Simulation summary

[r2SCAN] intermetallic Sc5Rh4In (space group P4/mmm, no. 123): spectral position of the reflectivity minimum = 400 nm, dip reflectance = 34 %
[r2SCAN] intermetallic YCu2Zn (space group Pnma, no. 62): yttrium 4d occupation number per atom = 2.5, yttrium 4d band centre (filled states only, Fermi level at zero) = -2.40 eV, copper 3d occupation number per atom = 9.7, copper 3d band centre (filled states only, Fermi level at zero) = -3.27 eV, zinc 3d occupation number per atom = 9.9, zinc 3d band centre (filled states only, Fermi level at zero) = -7.38 eV
[r2SCAN] intermetallic FeCo14Ga (space group Cmmm, no. 65): Fe 3d projected DOS at the Fermi level (states/eV per Fe atom) = 0.40, Co 3d projected DOS at the Fermi level (states/eV per Co atom) = 0.74, Ga 4s projected DOS at the Fermi level (states/eV per Ga atom) = 0.051, Ga 4p projected DOS at the Fermi level (states/eV per Ga atom) = 0.22
[r2SCAN+rVV10] Ba3Pd4Bi4 (space group Pmmm): DOS(EF) = 0.29 per eV per atom
[r2SCAN] S3Se2SnY6 (space group C2/m, no. 12), 119Sn nuclear gamma resonance (NGR) spectrum: tin isomer shift referenced to SnO2 or CaSnO3 = 1.91 mm/s, electric quadrupole splitting at the tin nucleus = -0.33 mm/s, EFG Vzz (Sn) = 3.90 ×10²¹ V/m², EFG asymmetry parameter η at the Sn site = 0.30
[r2SCAN] Ni4PtCu (space group Cmmm): nickel 3d occupation number per atom = 8.8, nickel 3d band centre (filled states only, Fermi level at zero) = -2.15 eV, platinum 5d occupation number per atom = 9.1, platinum 5d band centre (filled states only, Fermi level at zero) = -3.74 eV, copper 3d occupation number per atom = 9.7, copper 3d band centre (filled states only, Fermi level at zero) = -2.89 eV
[r2SCAN] La2Ir4InGe3 (lanthanum iridium indium germanide) (space group P-4m2, no. 115): abs(CQ) for In = 131 MHz, highest NQR transition frequency for In = 21.9 MHz
[r2SCAN] intermetallic YRhAgAu (space group Pmmm, no. 47): volume = 18.1 Å³ per atom
[r2SCAN] Ba2AuGa4Ge3 (barium gold gallium germanide) (space group P-4m2, no. 115): ρλ product along the least favorable axis = 87.8 ×10⁻¹⁶ Ω m²
[r2SCAN+rVV10] KRaP (potassium radium phosphide) (space group Pnma, no. 62): shortest Ra–P distance = 3.29 Å, shortest K–P distance = 3.39 Å
[r2SCAN+U] FeMoO6Sb (space group P4_2nm, no. 102): shortest Mo–O distance = 1.92 Å, shortest Sb–O distance = 1.96 Å, shortest Fe–O distance = 2.03 Å
[r2SCAN+rVV10] MoTeSe (space group R3m): Pugh's ductility index (B/G) = 1.50, vl = 3.43 km s⁻¹, transverse sound velocity = 2.04 km s⁻¹, average sound speed v_avg = 2.26 km s⁻¹, θ_Debye = 236 K, minimum lattice thermal conductivity = 0.52 W/m-K
[r2SCAN] intermetallic Y8Co (space group P-62m, no. 189): shortest Y–Co distance = 2.84 Å, Y–Y nearest-neighbor distance = 3.40 Å
[r2SCAN+U shifted to the HSE06 gap] Ca2NiO6Te (space group P2_1/c, no. 14): principal refractive index at 589 nm (axis inclined 20° to c) = 1.97, RI at 589 nm (vibration direction 25° from b) = 1.98, RI at 589 nm (vibration direction 29° from a) = 1.98
[r2SCAN] intermetallic Hf3CuAu2Zn3 (space group P-62m, no. 189): imaginary part of the dielectric constant due to interband transitions at 3 eV = 13, imaginary part of the dielectric constant due to interband transitions at 5 eV = 9.4
[r2SCAN+rVV10] Fr2TlAgI6 (space group Fm-3m): EFG Vzz (Fr) = 0.00 ×10²¹ V/m², EFG Vzz (Tl) = 0.00 ×10²¹ V/m², EFG Vzz (Ag) = 0.00 ×10²¹ V/m², EFG Vzz (I) = 55.8 ×10²¹ V/m², EFG asymmetry parameter η at the I site = 0.00, abs(CQ) for I = 928 MHz
[r2SCAN] Ba3Ag4Al4 (space group I-43m): mean Bader basin volume V_Bader of Ba = 29.2 Å³, mean Bader basin volume V_Bader of Ag = 33.0 Å³, mean Bader basin volume V_Bader of Al = 17.0 Å³
[r2SCAN] La2MnAuN (lanthanum manganese gold nitride) (space group P4/mmm, no. 123): N(EF) with SOC = 0.59 per eV per atom
[r2SCAN+rVV10] Bi4P6S18 (space group P2_1/c, no. 14): mean Bader basin volume V_Bader of Bi = 21.7 Å³, mean Bader basin volume V_Bader of P = 10.9 Å³, mean Bader basin volume V_Bader of S = 28.4 Å³
[r2SCAN+rVV10] hafnium pentatelluride (space group Cmcm, no. 63): solar-weighted absorptance of an optically thick sample = 53 %, daylight transmittance of a 10 nm film = 47 %, hyperbolic window width = 0.00 eV, average interband ε₂ between 800 and 2500 nm = 32
[r2SCAN] L12 In3U: real part of the relative permittivity at 633 nm = -7.4, imaginary part of the dielectric constant at a wavelength of 633 nm = 34
[r2SCAN] Sr2Zn4Ga3Ge (strontium zinc gallium germanide) (space group P-4m2, no. 115): spectral position of the reflectivity minimum = 610 nm, dip reflectance = 47 %
[r2SCAN] La3RhC4 (lanthanum rhodium carbide) (space group C2/m, no. 12): La 5d projected DOS at the Fermi level (states/eV per La atom) = 0.35, La 4f projected DOS at the Fermi level (states/eV per La atom) = 0.053, Rh 4d projected DOS at the Fermi level (states/eV per Rh atom) = 0.10, C 2p projected DOS at the Fermi level (states/eV per C atom) = 0.084
[r2SCAN shifted to the HSE06 gap] BiMg2AlO6 (bismuth magnesium aluminum oxide) (space group R3, no. 146): n(E ⊥ c) at 589 nm = 2.11, refractive index nc at 589 nm = 2.10